{"formula": "wurtzite AlN", "case": "complex of Li on the Al site and Be on the Al site, charge -1, spin 1, about C1 symmetry", "xc": "r²SCAN on HSE06 geometries", "total spin-up minus spin-down population of the Al atoms [electrons]": 0.00, "total spin-up minus spin-down population of the Be atoms [electrons]": -0.01, "total spin-up minus spin-down population of the Li atoms [electrons]": 0.07, "total spin-up minus spin-down population of the N atoms [electrons]": 1.94}
{"formula": "α-quartz GeO2", "sg": "P3121", "case": "Al on Ge's site next to Si on Ge's site, charge +1, spin 1, about C1 symmetry", "xc": "DFT-HSE06", "total spin-up minus spin-down population of the Al atoms [electrons]": -0.02, "total spin-up minus spin-down population of the Ge atoms [electrons]": -0.01, "total spin-up minus spin-down population of the O atoms [electrons]": 2.05, "total spin-up minus spin-down population of the Si atoms [electrons]": -0.01}
{"formula": "α-Al2O3", "case": "Mn on the Al site, charge -1, spin 5/2, about C3 symmetry", "xc": "r²SCAN on HSE06 geometries", "total spin-up minus spin-down population of the Al atoms [electrons]": 0.03, "total spin-up minus spin-down population of the Mn atoms [electrons]": 4.53, "total spin-up minus spin-down population of the O atoms [electrons]": 0.45}
{"formula": "ordered Hf0.5Zr0.5O2", "sg": "Pc, no. 7", "case": "complex of W on the Hf site and Al on the Zr site, polar orthorhombic phase, Hf and Zr in alternate (001) planes, charge -2, spin 3/2, about C1 symmetry", "xc": "PBEsol on HSE06 geometries", "total spin-up minus spin-down population of the Al atoms [electrons]": 0.01, "total spin-up minus spin-down population of the Hf atoms [electrons]": 0.06, "total spin-up minus spin-down population of the O atoms [electrons]": 0.71, "total spin-up minus spin-down population of the W atoms [electrons]": 2.01, "total spin-up minus spin-down population of the Zr atoms [electrons]": 0.21}